Simulation summary

PET-OMat-S (machine-learned potential) predicts that a neutral Ti-on-Hf antisite defect in tetragonal HfTiZn$_2$ (space group P4/mmm, no. 123) (vs. pure elements, 32 atoms/cell) has an E$_f$ of 0.07 eV.

DFT (r2SCAN) predicts that trigonal Pt$_2$In$_3$ (space group P$\bar{3}$m1, no. 164) has a lattice parameter along the a axis of 4.569 Å and a lattice constant c of 5.583 Å. Experiment gives it a = 4.53, c = 5.51 Å (D5_13).

r2SCAN+D3(BJ)-ATM+SOC gives a substitutional Hf impurity at the Y site in B2 YIn (substituted fraction x = 1/16) a substitution energy of 1.45 eV.

r2SCAN+D3(BJ) gives monoclinic ScSbO$_4$(001) (space group P2$_1$/c, no. 14) (7.9 Å thick film) an electron affinity χ of 4.37 eV.

DFT (PBEsol) gives a substitutional Zr impurity at the Hf site (site 4 of 5) in orthorhombic Hf$_7$TiC$_2$N$_2$ (space group Pmm2, no. 25) (substituted fraction x = 1/21) a density of states within about 0.4 eV of the Fermi energy of 0.516 states/eV per atom.

SOGGA11 predicts that a substitutional Se impurity at the P site in triclinic Sc$_6$P$_2$S$_3$O (space group P$\bar{1}$, no. 2) (substituted fraction x = 1/6) (remark: doubtful: it includes the strain energy of another functional's geometry) has a substitution energy of 0.26 eV.

DFT (LDA) gives a neutral Si interstitial in SnSi11 (space group P31m) (36-atom cell) a computed electronic gap between occupied and empty levels of 0.000 eV and a computed largest gap near E$_F$ of 0.237 eV.

DFT (r2SCAN) predicts that hexagonal Ca$_3$Bi$_2$Sb(10$\bar{1}$0) (space group P6$_3$/mcm, no. 193) (14.3 Å thick film) has a mean nearest-neighbour (NN) spacing of 3.202 Å, a z$_{max}$ − z$_{min}$ of the slab's atomic positions of 12.78 Å and a closest atom–atom distance of 3.081 Å.